Calculations on the gas-phase ion-pair formation e⁻ + SbH2Ph → SbHPh⁺ + H⁻ + e⁻ with PBE0-D3(BJ)//ωB97X-D3(BJ) (remark: not checked against measurements) yield a thermodynamic threshold energy at 0 K of 9.43 eV. Calculations on cyclo[C(CHCH2)CHCHCHCH] adsorbed on Si-terminated IrSi(011) (axes b < a < c) with optB88-vdW//rev-vdW-DF2 (remark: the same calculation in rev-vdW-DF2 missed its lab check) yield a ΔE_form (ref. CH₄(g) and H₂(g)) of 6.76 eV. With rev-vdW-DF2, we obtain for an antiparallel bilayer of GaS on H-MoTe2 in AbA CbbC stacking (stacking notation starts at the bottom, capitals mark anions, common in-plane lattice imposed on the layers) (remark: not checked against measurements) an electrostatic potential difference (vacuum above minus vacuum below) of 6.4 mV, an interlayer shear mode (SM) frequency for rigid layers of 13.4 cm^-1 and an interlayer breathing mode of rigid layers of 25.5 cm^-1. Calculations on the tetragonal polymorph of Hf₀.₅Zr₀.₅O₂ (P42/nmc) with cerium replacing 3.12% of the host cations (zero stress, one Zr₁₆Hf₁₅CeO₆₄ special quasirandom structure (SQS)) with LDA yield a min(a_pc, b_pc, c_pc) of 5.028 Å, a b_pc (a_pc ≤ b_pc ≤ c_pc) of 5.030 Å and a largest pseudocubic lattice parameter of 5.114 Å. Calculations on electron-impact cracking of ZnClI gas to ZnCl⁺ + I + 2e⁻ with CCSD(T)//ωB97X-D3(BJ) (remark: not checked against measurements) yield a thermodynamic threshold energy at 0 K of 12.16 eV. Calculations on the reaction BH2F* → BH2* + F* on Mo(111) with harmonic transition-state theory on optB88-vdW//rev-vdW-DF2 (remark: the same calculation in rev-vdW-DF2 missed its lab check on barriers) yield a log10(k_f/s⁻¹) at 200 °C of 12.1, a log10(k_f/s⁻¹) at 300 °C of 12.3, a log10(k_f/s⁻¹) at 400 °C of 12.4, a log10 of the reverse rate coefficient in s⁻¹ per surface site at 300 °C, for unit coverages of the reacting species of 5.9 and a log10 of the reactive sticking coefficient at 300 °C of 0.0. Calculations on the gas-phase dissociative electron attachment e⁻ + BMe2(OH) → BMe(OH)⁻ + CH3 with ωB97M-V//ωB97X-D3(BJ) (remark: not checked against measurements) yield a thermodynamic threshold energy at 0 K of 4.28 eV. With ωB97M-V/C-PCM//B3LYP-D4 with no outer waters, we obtain for the aqueous equilibrium [In(H2O)6]³⁺ + H2PO4⁻ ⇌ [In(H2PO4)(H2O)5]²⁺ + H2O (ligand, in any protonation state: phosphate) (remark: the same calculation in ωB97M-V/SMD missed its lab check) a log10 of the stability constant at 25 °C of 17.0. With scalar-relativistic MP2, we obtain for a free pair of neutral cobalt and germanium atoms (energy: CM frame, scattering: classical, potential: repulsive part, state: lowest found) (remark: not checked against measurements; less sure, as one determinant describes the pair poorly; far from CCSD(T), as second order isn't enough) a transport cross section at 100 eV of 3.51 Å². With r2SCAN molecular dynamics, we obtain for the recoil ejection of SiCl from the surface of Cl-substituted H:Si(100)-(2×1) (6.8 Cl/nm² replacing H, originally one H per dimer atom) (single trajectory, recoil energy 9.526 eV, whole SiCl group kicked along the outward surface normal, 3 Si–Si bonds to the surface, group's Si atom 1.94 Å below the topmost atom, 1.18 nm² cell, 0 K) a magnetic moment summed over the atomic spheres of the SiCl at 9.72 fs of 0.00 Bohr magnetons, a magnetic moment summed over the atomic spheres of the SiCl at 20.19 fs of 0.00 Bohr magnetons, a magnetic moment summed over the atomic spheres of the SiCl at 33.85 fs of 0.00 Bohr magnetons, a magnetic moment summed over the atomic spheres of the SiCl at 50.62 fs of 0.00 Bohr magnetons, a magnetic moment summed over the atomic spheres of the SiCl at 69.29 fs of 0.00 Bohr magnetons and a magnetic moment summed over the atomic spheres of the SiCl at 91.66 fs of 0.00 Bohr magnetons. Calculations on the reaction O-Hf(NEtMe)3* + H2O → O-Hf(NEtMe)2(OH)* + HNEtMe (co-reactant's ligand exchange; following O-H* + Hf(NEtMe)4 → O-Hf(NEtMe)3* + HNEtMe; the grafted Hf is bonded to one O and one OH of the surface) on a-Ta₂O₅ with 4.7 OH/nm² (1.27 nm² simulation cell) with r2SCAN+rVV10 (remark: one patch of a glass that a learned potential made) yield a q_Bader of the reacting Hf atom at the TS of 2.60 e, a q_Bader of the reacting N atom at the TS of -1.22 e, a q_Bader of the reacting O atom at the TS of -1.26 e and a q_Bader of the reacting H atom at the TS of 0.57 e. Calculations on cleavage through a sheet of Fe on Co sites in the (0001) plane of Co (P63/mmc) (4.78 Fe per nm² or 1 per 4 primitive cells of the plane, neutral cell, cut between atomic planes 1.98 Å apart) with PBEsol yield a cohesive stress at a rigid separation of 2.2 Å of 6.20 GPa. Calculations on an adsorbed rhodium cluster of 6 atoms on graphene (adsorbed without reacting with the surface) with r2SCAN+rVV10 (remark: this method missed its lab check) yield an energy of the heaped or upright form less the flat-lying form of -1.68 eV. With HSE06 (partly with r2SCAN force constants) + T-matrix and Boltzmann transport, we obtain for a B_Ge center in zinc blende GeSi (ordered approximant, net defect charge -1 e, 1×10²⁶ defects/m³, e-ph scattering omitted) (remark: the same calculation in r2SCAN missed its lab check on dopants that give free carriers; the real, disordered material conducts heat much less well) a lattice thermal conductivity κ_L at room temperature in the mass-only approximation for defect scattering of 87.0 W/(m K) and a lattice thermal conductivity κ_L at room temperature including only the force-constant perturbation of the defect of 103 W/(m K). Calculations on a Ga atom (bonded to 4 O; 2.97 Å from the defect) at interstitial H (charge +1; as a hydroxyl; nearest metals Zn at 2.5 Å, In at 2.7 Å, Ga at 2.8 Å, Ga at 3.0 Å and In at 3.1 Å) in a-InGaZnO (In:Ga:Zn = 3:1:2) with HSE06 on r2SCAN geometries (remark: such values missed their lab check; a learned potential made the glass; the structure isn't a minimum in HSE06) yield a ⁷¹Ga C_Q of 14.1 MHz. With rev-vdW-DF2, we obtain for the reaction CH2N* → CH2* + N* on Co/Si-terminated CoSi(100) a breaking C-N bond distance at the TS of 2.21 Å, an imaginary frequency of the transition state (magnitude, rigid slab) of 200 cm^-1, a net charge on the adsorbate at the saddle point (Bader partitioning) of -1.89 e and a change in forward activation energy on including zero-point energy of -0.09 eV. With rev-vdW-DF2//r2SCAN+rVV10, we obtain for PCl3 adsorbed on methyl-terminated amorphous SiO₂ with residual OH (2.8 Si-CH₃ and 1.4 OH per nm²), a model of SiOCH (1.45 nm² periodic slab model) (remark: not checked against measurements; one patch of a glass that a learned potential made; the slab may have a lower form) an E_ads of the molecule (negative = bound) of -0.48 eV. Calculations on the V_Ga–Hᵢ pair in cubic gallium monophosphide (charge 0, C3v symmetry, local vibrational mode: the highest of 2, mainly a stretch of P-H) with r²SCAN (remark: a nearby empty level may soften the modes too much) yield a Δω_harm (H→D at the defect) of -673.8 cm^-1 and a ratio of harmonic wavenumbers before and after replacing the H atom in the defect with deuterium of 1.392. With scalar-relativistic r2SCAN, we obtain for a free pair of neutral germanium and platinum atoms (lowest-energy spin-unrestricted solution found) a net unpaired electron count at an internuclear distance of 1.4 Å of 0.00, a net unpaired electron count at an internuclear distance of 1.5 Å of 0.00, a net unpaired electron count at an internuclear distance of 1.6 Å of 0.00, a net unpaired electron count at an internuclear distance of 1.8 Å of 0.00 and a net unpaired electron count at an internuclear distance of 2 Å of 0.00. Calculations on wurtzite GaN co-doped with Mg (16.7% of cation sites) and Hf (16.7% of cation sites) (zero stress, single Ga₃₂Mg₈Hf₈N₄₈ SQS, monodomain state) with HSE06 (remark: not checked against measurements) yield a C11 of 290 GPa, a C12 of 129 GPa, a C13 of 110 GPa, a C33 of 251 GPa and a C44 of 82 GPa. With scalar-relativistic r2SCAN, we obtain for a free pair of neutral krypton and tin atoms (lab energies for Sn on stationary Kr, classical scattering off the repulsive wall of the lowest electronic state found) (remark: not checked against measurements) a stopping cross section due to elastic nuclear collisions at 242 eV of 614 eV Å², a stopping cross section due to elastic nuclear collisions at 725 eV of 1130 eV Å², a stopping cross section due to elastic nuclear collisions at 2417 eV of 2090 eV Å² and a stopping cross section due to elastic nuclear collisions at 7250 eV of 3280 eV Å². Calculations on Ir(acac)2(ad) → Ir(acac)(ad) + acac(ad) on the (211) face of iridium (acac: acetylacetonate) with harmonic transition-state theory on optB88-vdW//rev-vdW-DF2 (remark: the same calculation in rev-vdW-DF2 missed its lab check on barriers; the saddle is mainly another motion than the bond's breaking) yield a log10(k_f/s⁻¹) at 200 °C of 8.3, a log10(k_f/s⁻¹) at 300 °C of 9.2, a log10(k_f/s⁻¹) at 400 °C of 9.8 and a log10 of the reverse rate coefficient in s⁻¹ per surface site at 300 °C, for unit coverages of the reacting species of 5.4. Calculations on the ligand transfer F* + Zn(C2H5)2 → C2H5* + ZnF(C2H5), which hands C2H5 to a top Hf atom (originally bonded to 5 F and 3 O) on fluorine-terminated m-HfO₂(1̄11) with a F surface density of 18.3 nm⁻² (in-plane supercell area: 1.31 nm2) with r2SCAN+rVV10 (remark: the starting site has a lower form; the surface is metastable, as it has a lower form) yield a net Bader charge on the reacting F atom at the saddle point of -0.74 e, a net Bader charge on the reacting Zn atom at the saddle point of 0.90 e and a net Bader charge on the reacting C atom at the saddle point of -0.54 e. With r²SCAN, we obtain for an O atom (bonded to 1 In and 3 Zn; 2.80 Å from the defect) at interstitial H (charge +1; as a hydroxyl; nearest metals Ga at 2.4 Å, Ga at 2.4 Å, Zn at 2.4 Å, Ga at 2.7 Å and Zn at 2.9 Å) in a-InGaZnO (In:Ga:Zn = 1:2:1) (remark: not checked against measurements; a learned potential made the glass; without the cell's charged background, about 0.2 eV higher per unit of positive charge; with the core hole its sign may differ) an O 1s XPS binding energy shift (initial-state approximation) referenced to the mean of all O sites in the defect-free film of -0.01 eV and an initial-state ΔBE(O 1s) vs. the same atom without the defect of 0.10 eV.